Calculated properties

Q: What does BEEF-vdW give for Ta6PdPt (space group Pm-3)?
A: The volume is 17.6 Å³ per atom.

Q: What does mTASK give for Cd5ZnS3Te3 (space group Cm)?
A: The theoretical band gap is 2.16 eV.

Q: What does AM05 give for Ni5Si (space group Pmmn) (no spin) (remark: doubtful: it includes the strain energy of another functional's geometry)?
A: The energy relative to the ferromagnetic start is -0.01 meV per Ni atom.

Q: What does LDA give for LiVPtCd (space group F-43m)?
A: The Poisson's ratio (Hill average) is 0.349, the longitudinal speed of sound in a polycrystal is 4.591 km/s, the transverse speed of sound in a polycrystal is 2.211 km/s and the elastic Debye temperature is 305.2 K.

Q: What does MEAM (force field) give for Mn2Fe5Ni3 (space group P2/m)?
A: The bulk modulus is 166 GPa.

Task: estimate the PET-OMAD-S (machine-learned potential) result for Nb2GaSi (space group P6_3/mmc).
Answer: lowest optical phonon at the zone centre (negative if imaginary) 100.3 cm⁻¹

Task: estimate the PBEsol result for Mo2GaC (space group C2/m).
Answer: formation energy -0.15 eV per atom

Task: estimate the PBEsol+SOC result for Ti5Ta (space group P-62m) ([0001] axis strained uniaxially by -1.2%).
Answer: density of states within about 0.2 eV of the Fermi level 1.481 states/eV per atom, energy relative to the unstrained cell 1.202 meV/atom and uniaxial stress, positive in tension -1.840 GPa

Q: What does PBEsol give for HfTaV2O6 (space group R3)?
A: The density of states within about 0.2 eV of the Fermi level is 0.374 states/eV per atom, the spin polarisation near the Fermi level is 75.98 % and the largest spin moment on one atom is 2.023 μB.

Task: estimate the HSE06 result for NaTbO2 (space group R-3m).
Answer: largest spin moment on one atom 5.880 μB

Q: What does PBEsol give for Ba2Cu2STeF2 (space group P4mm)?
A: The formation energy is -1.98 eV per atom.

Q: What does PBEsol give for Ag4Cd2Sn2SOTe6 (space group Cm)?
A: The formation energy is -0.22 eV per atom.